Calculated properties

PBE+D3(BJ) gives Ga₂In₄Se₅S (space group No. 8) an average layer-to-layer distance of 8.135 Å. r²SCAN+D3(BJ) predicts that MoW₂S₆ (space group No. 8) has an average layer-to-layer distance of 6.168 Å.